compound & system & theory & remark & result \\
\hline
amorphous SiO2 surface with an OH density of 4.1 nm⁻² & reaction O-H* + Mn(iPr-amd)2 → O-Mn(iPr-amd)* + HiPr-amd (Mn(iPr-amd)2 = bis(N,N'-diisopropylacetamidinato)manganese) at a full inhibitor layer of (dimethylamino)trimethylsilane (bound by SiMe3(NMe2) + H* → SiC3H9* + C2H7N; 2.8 per nm²), less one molecule per cell,, surface cell area 1.45 nm² & rev-vdW-DF2//r²SCAN+rVV10 & not checked against measurements; one patch of a glass that a learned potential made; the slab has a lower form & transition-state energy (relative to the separated reactants) -0.02 eV; reaction energy (from the separated reactants to the adsorbed products) -0.77 eV; reaction energy (from the separated reactants to the separated products) -0.22 eV \\
bare W(110) & Mo(CO)6 adsorbed on a full inhibitor layer of 1-octanethiol (bound by OctSH → C8H17S* + ½ H2; 6.1 per nm²), 1.48 nm² cell, gas at 10 Pa & transition-state theory on rev-vdW-DF2//r²SCAN+rVV10 & not checked against measurements; with estimated vibrations & log10 of the equilibrium fractional coverage by the intact molecule, ignoring reactions (250 °C) -10.9 \\
TiN (100), bare & reaction Ru(tmm)(CO)3 → Ru(tmm)(CO)2* + CO* (Ru(tmm)(CO)3 = tricarbonyl(trimethylenemethane)ruthenium) at a full inhibitor layer of dichlorodimethylsilane (bound by SiMe2Cl2 → SiC2H6Cl* + Cl*; 1.7 per nm²), less one molecule per cell,, surface cell area 1.78 nm², p = 10 Pa & transition-state theory on optB88-vdW//r²SCAN+rVV10 & not checked against measurements; from a constrained structure, not a true saddle; its electronic state is in doubt; with estimated vibrations & Arrhenius activation energy of the reaction from the adsorbed state (250 °C) 1.04 eV; log10 of the rate constant of the reaction from the adsorbed state in s⁻¹ (250 °C) 3.1; log10 of the forward rate per site in s⁻¹, ignoring the reverse reaction (250 °C) -0.8 \\
amorphous HfO2 surface with an OH density of 6.7 nm⁻² & H2O adsorbed on a full inhibitor layer of 1-hexyne (bound by BuCCH + OH* → C6H9* + H2O; 5.0 per nm²), surface cell area 1.19 nm², p = 10 Pa & transition-state theory on HSE06-D3(BJ)//r²SCAN+rVV10 & r2SCAN+rVV10 missed its lab check on layers' densities and losses; one patch of a glass that a learned potential made; the reference surface relaxed to a lower form & log10 of the equilibrium fractional coverage by the intact molecule, ignoring reactions (250 °C) -5.0 \\
bare Ru(0001) slab & reaction Ru(acac)3 → C15H20O6Ru* + H* (by C-H scission; Ru(acac)3 = tris(acetylacetonato)ruthenium) at a full inhibitor layer of acetic acid (bound by AcOH → C2H3O2* + ½ H2; 7.6 per nm²), surface cell area 1.57 nm², p = 10 Pa & transition-state theory on rev-vdW-DF2//r²SCAN+rVV10 & not checked against measurements; a higher saddle may lie on the way; the inhibitors move aside, over an unknown barrier; with estimated vibrations & Arrhenius activation energy of the reaction from the adsorbed state (250 °C) 2.62 eV; log10 of the rate constant of the reaction from the adsorbed state in s⁻¹ (250 °C) -16.2; log10 of the reaction probability per collision (250 °C) -31.4 \\
amorphous Al2O3 surface with an OH density of 7.2 nm⁻² & WF6 adsorbed on a full inhibitor layer of (dimethylamino)trimethylsilane (bound by SiMe3(NMe2) + H* → SiC3H9* + C2H7N; 2.7 per nm²), surface cell area 1.11 nm², p = 10 Pa & transition-state theory on HSE06-D3(BJ)//r²SCAN+rVV10 & not checked against measurements; one patch of a glass that a learned potential made; the slab has a lower form; with estimated vibrations & log10 of the equilibrium fractional coverage by the intact molecule, ignoring reactions (400 °C) -9.1 \\
bare Cu(111) slab & bis(ethylcyclopentadienyl)ruthenium adsorbed on a full inhibitor layer of 1,3-diisopropylimidazol-2-ylidene (bound by IiPr → IiPr*; 1.3 per nm²), less one molecule per cell,, surface cell area 1.48 nm² & transition-state theory on optB88-vdW//r²SCAN+rVV10 & not checked against measurements; with estimated vibrations & Arrhenius activation energy of molecular desorption (250 °C) 1.25 eV; log10 of the rate constant of molecular desorption in s⁻¹ (150 °C) 3.3; log10 of the rate constant of molecular desorption in s⁻¹ (250 °C) 6.2; log10 of the rate constant of molecular desorption in s⁻¹ (350 °C) 8.1 \\
amorphous Si3N4, surface groups: 4.3 NH2/nm² + 4.3 NH/nm² & reaction [C2H5S2]* + Ru(tmm)(CO)3 → [C2H5S2]Ru(tmm)(CO)2* + CO (Ru(tmm)(CO)3 = tricarbonyl(trimethylenemethane)ruthenium) at a full inhibitor layer of 1,2-ethanedithiol (bound by ethanedithiol + NH2* → C2H5S2* + NH3; 3.4 per nm²), surface cell area 1.16 nm² & r²SCAN+rVV10 & an unconfirmed saddle; one patch of a glass that a learned potential made; the reference layer relaxed to a lower form; the slab has a lower form & reacting Ru-S distance at the transition state 3.08 Å; reacting Ru-C distance at the transition state 2.70 Å \\